First-principles data

With LAK on r2SCAN geometries, we obtain for an O atom (bonded to 3 Ga; 3.88 Å from the defect) at an O vacancy (charge 0; the missing O was bonded to 3 Ga; nearest metals Ga at 1.4 Å, Ga at 1.7 Å, Ga at 2.8 Å, Ga at 3.1 Å and Ga at 3.3 Å) in amorphous oxide of In and Ga in the atomic ratio 1:5 (remark: such values missed their lab check; a learned potential made the glass; includes a lasting rearrangement of the glass) a ¹⁷O C_Q of 5.80 MHz. Calculations on an O atom (bonded to 1 In and 2 Ga; 1.81 Å from the defect) at an O vacancy (charge 0; the missing O was bonded to 3 Ga; nearest metals Ga at 2.2 Å, Ga at 2.3 Å, Ga at 2.3 Å, Zn at 2.8 Å and Ga at 3.1 Å) in amorphous phase of In-Ga-Zn-O with 1:4:1 cation stoichiometry with r²SCAN (remark: such values missed their lab check; a learned potential made the glass; includes a lasting rearrangement of the glass; the sign means little, as η is near 1) yield a ¹⁷O C_Q of -4.46 MHz and a quadrupolar asymmetry parameter η_Q of 0.98. With HSE06 on r2SCAN geometries, we obtain for an O atom (bonded to 1 In, 2 Ga and 1 Zn; to 2 Ga and 1 Zn without the defect; 2.90 Å from the defect) at interstitial H (charge +1; as a hydroxyl; nearest metals Zn at 2.4 Å, Zn at 2.4 Å, Zn at 2.5 Å, In at 2.7 Å and Zn at 2.8 Å) in amorphous phase of In-Ga-Zn-O with 1:1:2 cation stoichiometry (remark: such values missed their lab check; a learned potential made the glass; includes a lasting rearrangement of the glass; the sign means little, as η is near 1) a ¹⁷O C_Q of -3.20 MHz. With r²SCAN, we obtain for an O atom (bonded to 3 In and 1 Zn; 3.44 Å from the defect) at an O vacancy holding two H (charge 0; as two H on metals; the missing O was bonded to 3 In; nearest metals In at 2.0 Å, In at 2.3 Å, In at 2.5 Å, Zn at 2.9 Å and In at 3.4 Å) in amorphous oxide of In and Zn in the atomic ratio 5:1 (remark: such values missed their lab check; a learned potential made the glass) a ¹⁷O C_Q of 2.51 MHz and a quadrupolar asymmetry parameter η_Q of 0.46. Calculations on an O atom (bonded to 2 In and 2 Zn at 1.98 to 2.27 Å) in amorphous In-Zn oxide (In:Zn = 2:1) (defect-free, quenched sample 4) with r²SCAN (remark: such values missed their lab check; a learned potential made the glass; the sign means little, as η is near 1) yield a ¹⁷O C_Q of -2.60 MHz and a quadrupolar asymmetry parameter η_Q of 0.97. Calculations on an O atom (bonded to 4 Zn; 3.30 Å from the defect) at an O vacancy with one H 3.5 Å away (charge -1; as H on metal; the missing O was bonded to 1 In and 3 Zn; the metals nearest to the vacant site are In at 1.6 Å, Zn at 1.9 Å, Zn at 2.6 Å, Zn at 2.6 Å and Zn at 3.0 Å) in amorphous In-Zn oxide (In:Zn = 1:5) with LAK on r2SCAN geometries (remark: such values missed their lab check; a learned potential made the glass; metals trap two of the electrons, and in HSE06 such forms are almost never as stable as charge +1; includes a lasting rearrangement of the glass) yield a ¹⁷O C_Q of 2.72 MHz. With HSE06 on r2SCAN geometries, we obtain for an O atom (of a hydroxyl; neighbours Ga at 1.91 Å (which has 4 O), Ga at 1.94 Å (5 O); H at 0.970 Å; 0.97 Å from the defect) at interstitial H (charge +1; as a hydroxyl; nearest metals Ga at 2.4 Å, Ga at 2.5 Å, Ga at 2.9 Å, Ga at 3.0 Å and Ga at 3.0 Å) in amorphous oxide of Ga and Zn in the atomic ratio 5:1 (remark: such values missed their lab check; a learned potential made the glass) a ¹⁷O C_Q of 8.18 MHz and a quadrupolar asymmetry parameter η_Q of 0.63. With HSE06 on r2SCAN geometries, we obtain for an O atom (bonded to 2 Ga and 1 Zn; 2.48 Å from the defect) at an O vacancy with one H 4.3 Å away (charge +1; as H on metal; the missing O was bonded to 3 Ga and 1 Zn; the metals nearest to the vacant site are Ga at 2.1 Å, Zn at 2.2 Å, Ga at 2.4 Å, Ga at 2.5 Å and Ga at 3.1 Å) in a-InGaZnO₄ (low density, 5.53 g/cc) (remark: such values missed their lab check; a learned potential made the glass; the structure isn't a minimum in HSE06) a ¹⁷O C_Q of 5.63 MHz. With HSE06 on r2SCAN geometries, we obtain for an O atom (bonded to 2 Ga and 1 Zn; 3.53 Å from the defect) at interstitial H (charge +1; as a hydroxyl; nearest metals Zn at 2.3 Å, Ga at 2.4 Å, Zn at 2.5 Å, Ga at 2.7 Å and Ga at 3.2 Å) in amorphous Ga-Zn oxide (Ga:Zn = 2:1) (remark: such values missed their lab check; a learned potential made the glass; includes a lasting rearrangement of the glass) a ¹⁷O C_Q of 4.39 MHz. With HSE06 on r2SCAN geometries, we obtain for an O atom (bonded to 3 In; to 4 In without the defect; 1.58 Å from the defect) at interstitial H (charge -1; as a hydroxyl; nearest metals In at 2.3 Å, Zn at 2.3 Å, Zn at 2.6 Å, In at 2.7 Å and In at 2.8 Å) in amorphous phase of In-Ga-Zn-O with 3:1:1 cation stoichiometry (remark: such values missed their lab check; a learned potential made the glass; it may ionize in a larger cell; metals trap two of the electrons, and in HSE06 such forms are almost never as stable as charge +1) a ¹⁷O C_Q of 2.94 MHz. Calculations on an O atom (bonded to 1 In and 3 Zn; 3.58 Å from the defect) at an O vacancy holding one H (charge +1; as H on metal; the missing O was bonded to 1 Ga and 3 Zn; nearest metals Ga at 1.7 Å, Zn at 2.0 Å, Zn at 2.1 Å, Zn at 2.6 Å and Zn at 3.4 Å) in amorphous phase of In-Ga-Zn-O with 1:3:6 cation stoichiometry with r²SCAN (remark: such values missed their lab check; a learned potential made the glass) yield a ¹⁷O C_Q of -2.73 MHz and a quadrupolar asymmetry parameter η_Q of 0.30. Calculations on an O atom (bonded to 4 In; 3.12 Å from the defect) at interstitial H (charge +1; as a hydroxyl; nearest metals In at 2.4 Å, In at 2.7 Å, In at 2.7 Å, In at 2.8 Å and In at 2.8 Å) in am-In₂O₃ with HSE06 on r2SCAN geometries (remark: such values missed their lab check; a learned potential made the glass) yield a ¹⁷O C_Q of -1.19 MHz. With HSE06 on r2SCAN geometries, we obtain for an O atom (bonded to 3 In and 1 Ga at 1.86 to 2.39 Å) in amorphous In-Ga oxide (In:Ga = 1:2) (defect-free, quenched sample 4) (remark: such values missed their lab check; a learned potential made the glass) a ¹⁷O C_Q of 3.05 MHz. With HSE06 on r2SCAN geometries, we obtain for an O atom (bonded to 2 In and 1 Ga at 1.86 to 2.14 Å) in amorphous In-Ga oxide (In:Ga = 2:1) (defect-free, quenched sample 8) (remark: such values missed their lab check; a learned potential made the glass) a ¹⁷O C_Q of 5.59 MHz. Calculations on an O atom (bonded to 2 Ga and 1 Zn at 1.82 to 1.91 Å) in amorphous oxide of Ga and Zn in the atomic ratio 1:2 (quenched sample no. 7, free of defects) with HSE06 on r2SCAN geometries (remark: such values missed their lab check; a learned potential made the glass) yield a ¹⁷O C_Q of 5.52 MHz. Calculations on an O atom (bonded to 3 In; 3.18 Å from the defect) at an O vacancy with one H 3.6 Å away (charge -1; as H on metal; the missing O was bonded to 3 In and 1 Zn; the metals nearest to the vacant site are In at 1.7 Å, In at 2.0 Å, In at 2.3 Å, In at 3.5 Å and In at 3.9 Å) in amorphous phase of In-Ga-Zn-O with 10:1:1 cation stoichiometry with LAK on r2SCAN geometries (remark: such values missed their lab check; a learned potential made the glass; it may ionize in a larger cell; metals trap two of the electrons, and in HSE06 such forms are almost never as stable as charge +1) yield a ¹⁷O C_Q of 4.73 MHz. Calculations on an O atom (bonded to 3 Ga; 3.89 Å from the defect) at interstitial H (charge -1; as a hydroxyl; nearest metals Ga at 2.4 Å, Ga at 2.4 Å, Ga at 2.6 Å, Ga at 2.6 Å and Ga at 2.6 Å) in am-Ga₂O₃ with LAK on r2SCAN geometries (remark: such values missed their lab check; a learned potential made the glass; metals trap two of the electrons; includes a lasting rearrangement of the glass) yield a ¹⁷O C_Q of 4.65 MHz. With HSE06 on r2SCAN geometries, we obtain for an O atom (bonded to 2 In and 2 Zn at 1.99 to 2.21 Å) in amorphous oxide of In and Zn in the atomic ratio 1:3 (quenched sample no. 6, free of defects) (remark: such values missed their lab check; a learned potential made the glass) a ¹⁷O C_Q of 3.69 MHz. Calculations on an O atom (bonded to 1 Ga and 3 Zn; 3.08 Å from the defect) at an O vacancy (charge 0; the missing O was bonded to 4 Zn; nearest metals Zn at 1.5 Å, Zn at 1.7 Å, Zn at 2.4 Å, Zn at 2.9 Å and Zn at 3.0 Å) in amorphous Ga-Zn oxide (Ga:Zn = 1:5) with HSE06 on r2SCAN geometries (remark: such values missed their lab check; a learned potential made the glass; includes a lasting rearrangement of the glass) yield a ¹⁷O C_Q of -3.25 MHz. Calculations on an O atom (bonded to 2 Ga and 2 Zn at 1.83 to 2.36 Å) in amorphous In-Ga-Zn oxide (In:Ga:Zn = 1:2:1) (defect-free, quenched sample 7) with r²SCAN (remark: such values missed their lab check; a learned potential made the glass; the sign means little, as η is near 1) yield a ¹⁷O C_Q of 3.62 MHz and a quadrupolar asymmetry parameter η_Q of 0.91. With r²SCAN, we obtain for an O atom (bonded to 2 In and 2 Zn; 3.89 Å from the defect) at an O vacancy holding one H (charge +1; as H on metal; the missing O was bonded to 1 In and 3 Zn; nearest metals Zn at 1.7 Å, In at 1.9 Å, Zn at 2.2 Å, Zn at 2.7 Å and In at 3.3 Å) in amorphous oxide of In and Zn in the atomic ratio 1:2 (remark: such values missed their lab check; a learned potential made the glass) a ¹⁷O C_Q of -3.28 MHz and a quadrupolar asymmetry parameter η_Q of 0.40. With r²SCAN, we obtain for an O atom (bonded to 2 In and 1 Ga; 2.54 Å from the defect) at an O vacancy holding one H (charge -1; as H on metal; the missing O was bonded to 2 In, 1 Ga and 1 Zn; nearest metals In at 1.7 Å, Ga at 1.8 Å, Zn at 2.3 Å, In at 2.5 Å and Zn at 3.8 Å) in amorphous In-Ga-Zn oxide (In:Ga:Zn = 4:1:1) (remark: such values missed their lab check; a learned potential made the glass; metals trap two of the electrons, and in HSE06 such forms are almost never as stable as charge +1) a ¹⁷O C_Q of 6.03 MHz and a quadrupolar asymmetry parameter η_Q of 0.20. With HSE06 on r2SCAN geometries, we obtain for an O atom (of a hydroxyl; neighbours Ga at 1.90 Å (which has 5 O), In at 2.22 Å (6 O), In at 2.54 Å (4 O); H at 0.977 Å; 0.98 Å from the defect) at interstitial H (charge -1; as a hydroxyl; nearest metals Ga at 2.3 Å, In at 2.7 Å, In at 2.8 Å, In at 3.1 Å and Ga at 3.2 Å) in amorphous phase of In-Ga-Zn-O with 2:3:1 cation stoichiometry (remark: such values missed their lab check; a learned potential made the glass; it may ionize in a larger cell; metals trap two of the electrons, and in HSE06 such forms are almost never as stable as charge +1) a ¹⁷O C_Q of -6.18 MHz and a quadrupolar asymmetry parameter η_Q of 0.58. Calculations on an O atom (bonded to 1 Ga and 2 Zn; 3.33 Å from the defect) at an O vacancy (charge 0; the missing O was bonded to 4 Zn; nearest metals Zn at 1.6 Å, Zn at 1.9 Å, Zn at 1.9 Å, Zn at 3.0 Å and In at 3.6 Å) in amorphous phase of In-Ga-Zn-O with 1:1:4 cation stoichiometry with HSE06 on r2SCAN geometries (remark: such values missed their lab check; a learned potential made the glass) yield a ¹⁷O C_Q of 4.63 MHz. Calculations on an O atom (neighbours Ga at 1.84 Å (which has 5 O), Ga at 1.87 Å (5 O), Zn at 1.94 Å (5 O); 2.4 Å from the defect) at interstitial H (charge -1; as H on metal; nearest metals In at 1.8 Å, Ga at 2.5 Å, Zn at 2.7 Å, In at 3.0 Å and Ga at 3.1 Å) in amorphous phase of In-Ga-Zn-O with 3:2:1 cation stoichiometry with HSE06 on r2SCAN geometries (remark: such values missed their lab check; a learned potential made the glass; usually not the lowest form at this charge) yield a ¹⁷O C_Q of 5.39 MHz and a quadrupolar asymmetry parameter η_Q of 0.45. With HSE06 on r2SCAN geometries, we obtain for an O atom (bonded to 3 In and 1 Zn; 3.92 Å from the defect) at interstitial H (charge -1; as a hydroxyl; nearest metals In at 2.6 Å, In at 2.6 Å, In at 2.6 Å, Ga at 2.7 Å and Zn at 2.9 Å) in amorphous phase of In-Ga-Zn-O with 5:1:6 cation stoichiometry (remark: such values missed their lab check; a learned potential made the glass; it may ionize in a larger cell; metals trap two of the electrons, and in HSE06 such forms are almost never as stable as charge +1; includes a lasting rearrangement of the glass) a ¹⁷O C_Q of 2.99 MHz. With LAK on r2SCAN geometries, we obtain for an O atom (bonded to 2 In and 1 Ga; 3.00 Å from the defect) at interstitial H (charge +1; as a hydroxyl; nearest metals In at 2.4 Å, Ga at 2.4 Å, Ga at 2.5 Å, In at 2.6 Å and In at 3.8 Å) in amorphous oxide of In and Ga in the atomic ratio 1:1 (remark: such values missed their lab check; a learned potential made the glass) a ¹⁷O C_Q of 4.23 MHz. With LAK on r2SCAN geometries, we obtain for an O atom (bonded to 3 In and 1 Zn; 3.07 Å from the defect) at an O vacancy holding one H (charge -1; as H on metal; the missing O was bonded to 2 In and 2 Zn; nearest metals In at 1.4 Å, In at 2.3 Å, Zn at 2.4 Å, Zn at 3.1 Å and Zn at 3.1 Å) in amorphous phase of In-Ga-Zn-O with 2:1:3 cation stoichiometry (remark: such values missed their lab check; a learned potential made the glass; it may ionize in a larger cell; metals trap two of the electrons, and in HSE06 such forms are almost never as stable as charge +1) a ¹⁷O C_Q of 4.00 MHz. Calculations on an O atom (bonded to 1 In, 1 Ga and 1 Zn; to 1 In, 2 Ga and 1 Zn without the defect; 2.73 Å from the defect) at an O vacancy with one H 2.6 Å away (charge -1; as H on metal; the missing O was bonded to 1 Ga and 3 Zn; the metals nearest to the vacant site are Ga at 1.5 Å, Zn at 1.7 Å, Zn at 1.8 Å, Zn at 3.0 Å and Ga at 3.3 Å) in amorphous phase of In-Ga-Zn-O with 1:3:2 cation stoichiometry with HSE06 on r2SCAN geometries (remark: such values missed their lab check; a learned potential made the glass; metals trap two of the electrons, and in HSE06 such forms are almost never as stable as charge +1; the sign means little, as η is near 1) yield a ¹⁷O C_Q of -1.43 MHz. Calculations on an O atom (bonded to 4 In; 2.95 Å from the defect) at an O vacancy (charge +2; the missing O was bonded to 2 In and 1 Ga; nearest metals Ga at 2.1 Å, In at 2.5 Å, In at 2.7 Å, In at 3.1 Å and In at 3.2 Å) in amorphous In-Ga oxide (In:Ga = 3:1) with HSE06 on r2SCAN geometries (remark: such values missed their lab check; a learned potential made the glass; the sign means little, as η is near 1) yield a ¹⁷O C_Q of -5.27 MHz.